First-principles data

formula, symmetry, case, experiment, functional, result
Mn6Si2B, P-62m, nonmagnetic calculation, -, r²SCAN, theoretical density 7.23 g cm⁻³; cohesive energy (E_coh) 3.81 eV/atom; density of states at the Fermi level 1.682 per eV per atom
BaTi2Nb2O6, P4/mmm, -, -, r2SCANh, theoretical density 6.24 g cm⁻³; energy above the convex hull of competing phases 24 meV per atom
PtPb2, I4/mcm, -, -, r²SCAN, theoretical density 14.15 g cm⁻³; energy above the convex hull of competing phases 61 meV per atom; cohesive energy (E_coh) 3.94 eV/atom; density of states at the Fermi level 0.48 per eV per atom
Na2Mg3Mo4O16, P1, -, -, r²SCAN, theoretical density 3.53 g cm⁻³; energy above the convex hull of competing phases -1 meV per atom; cohesive energy (E_coh) 5.44 eV/atom
SrAg4Sb2, R-3m, -, -, r2SCAN+rVV10, theoretical density 7.84 g cm⁻³; energy above the convex hull of competing phases 16 meV per atom; cohesive energy (E_coh) 3.24 eV/atom; density of states at the Fermi level 0.13 per eV per atom
CsRh2As2, I4/mmm, -, -, rev-vdW-DF2, theoretical density 6.87 g cm⁻³; energy above the convex hull of competing phases -127 meV per atom; density of states at the Fermi level 0.30 per eV per atom
TbMnO3, Pnma, -, -, r²SCAN, theoretical density 7.67 g cm⁻³; energy above the convex hull of competing phases -39 meV per atom
rhombohedral antimony, -, -, density = 6.68 g/cm³ (α), r2SCAN+D4, theoretical density 6.56 g cm⁻³; energy above the convex hull of competing phases 3 meV per atom; density of states at the Fermi level 0.07 per eV per atom
NaTa3O8, P21/c, -, -, r²SCAN, theoretical density 7.94 g cm⁻³; energy above the convex hull of competing phases 0 meV per atom; cohesive energy (E_coh) 6.99 eV/atom
Cr2Ru, Fd-3m, -, -, PBEsol, theoretical density 9.53 g cm⁻³; energy above the convex hull of competing phases 36 meV per atom; density of states at the Fermi level 0.77 per eV per atom
SbTeSe3, P21/m, -, -, r2SCAN+rVV10, theoretical density 5.42 g cm⁻³; energy above the convex hull of competing phases 109 meV per atom; cohesive energy (E_coh) 2.72 eV/atom; density of states at the Fermi level 0.39 per eV per atom
Sr4Cu3Mn2O4Se4, Ibam, -, -, r²SCAN, theoretical density 5.83 g cm⁻³; energy above the convex hull of competing phases 38 meV per atom; cohesive energy (E_coh) 4.60 eV/atom; density of states at the Fermi level 0.06 per eV per atom
Ba2Zr7O16, R-3, -, -, r2SCAN+rVV10, theoretical density 5.93 g cm⁻³; energy above the convex hull of competing phases 36 meV per atom; cohesive energy (E_coh) 7.39 eV/atom
Cs2GeTe3O12, R-3m, -, -, r²SCAN, theoretical density 5.95 g cm⁻³; energy above the convex hull of competing phases -68 meV per atom; cohesive energy (E_coh) 3.99 eV/atom
Ca4PtO6, R-3c, -, -, r²SCAN, theoretical density 5.34 g cm⁻³; energy above the convex hull of competing phases 5 meV per atom; cohesive energy (E_coh) 5.40 eV/atom
C15 HfW2, Fd-3m, -, density = 17.03 g/cm³ (Cu2Mg type), r²SCAN, theoretical density 16.62 g cm⁻³; energy above the convex hull of competing phases -166 meV per atom; cohesive energy (E_coh) 7.60 eV/atom; density of states at the Fermi level 0.36 per eV per atom
AgZn2AlS4, I-4, -, -, r²SCAN, theoretical density 4.01 g cm⁻³; energy above the convex hull of competing phases 24 meV per atom; cohesive energy (E_coh) 3.58 eV/atom
Nd4Cd3, R-3, -, -, r²SCAN, theoretical density 7.41 g cm⁻³; energy above the convex hull of competing phases 38 meV per atom; density of states at the Fermi level 1.07 per eV per atom
Ca2Cu7Al3, P2/m, -, -, r²SCAN, theoretical density 5.34 g cm⁻³; energy above the convex hull of competing phases 5 meV per atom; cohesive energy (E_coh) 3.77 eV/atom; density of states at the Fermi level 0.45 per eV per atom
Tm6MnSn2S14, P3, -, -, r²SCAN, theoretical density 5.95 g cm⁻³; energy above the convex hull of competing phases 54 meV per atom
Sc5As2, C2/c, nonmagnetic calculation, -, r²SCAN, theoretical density 4.14 g cm⁻³; cohesive energy (E_coh) 4.60 eV/atom; density of states at the Fermi level 1.006 per eV per atom
MgNi2Sn, Fm-3m, -, -, r²SCAN, theoretical density 7.58 g cm⁻³; energy above the convex hull of competing phases 14 meV per atom; cohesive energy (E_coh) 3.80 eV/atom; density of states at the Fermi level 0.48 per eV per atom
Ni20Zn3B6, Fm-3m, -, -, r²SCAN, theoretical density 8.49 g cm⁻³; energy above the convex hull of competing phases -13 meV per atom; cohesive energy (E_coh) 4.91 eV/atom; density of states at the Fermi level 0.46 per eV per atom
Ti2NbC, C2/m, -, -, r²SCAN, theoretical density 5.83 g cm⁻³; energy above the convex hull of competing phases 80 meV per atom; cohesive energy (E_coh) 6.34 eV/atom; density of states at the Fermi level 0.82 per eV per atom
MnC6H2O4N2·2H2O, P-1, -, -, r²SCAN, theoretical density 2.01 g cm⁻³; energy above the convex hull of competing phases 154 meV per atom; cohesive energy (E_coh) 5.00 eV/atom
TiGeO3, R-3, -, -, r²SCAN, theoretical density 3.86 g cm⁻³; energy above the convex hull of competing phases 94 meV per atom; cohesive energy (E_coh) 5.86 eV/atom
Hg4Se3S, P-4m2, -, -, r2SCAN+rVV10, theoretical density 7.91 g cm⁻³; energy above the convex hull of competing phases 32 meV per atom; cohesive energy (E_coh) 1.99 eV/atom; density of states at the Fermi level 0.01 per eV per atom
TiAl3-type TaGa3, -, -, -, vdW-DF-cx, theoretical density 10.42 g cm⁻³; energy above the convex hull of competing phases 1 meV per atom; density of states at the Fermi level 0.20 per eV per atom
Dy2TeS2, Immm, -, -, HSE06, theoretical density 5.70 g cm⁻³; energy above the convex hull of competing phases 1 meV per atom
Ag3Sn2Si3P6, I-43m, -, -, r²SCAN, theoretical density 4.90 g cm⁻³; energy above the convex hull of competing phases -50 meV per atom; cohesive energy (E_coh) 3.70 eV/atom
Ni4Si, Cmmm, -, -, r²SCAN, theoretical density 8.37 g cm⁻³; energy above the convex hull of competing phases 25 meV per atom; cohesive energy (E_coh) 4.98 eV/atom; density of states at the Fermi level 0.84 per eV per atom
Ca2Ni2In, Cmmm, -, -, r²SCAN, theoretical density 4.84 g cm⁻³; energy above the convex hull of competing phases 72 meV per atom; cohesive energy (E_coh) 3.41 eV/atom; density of states at the Fermi level 0.62 per eV per atom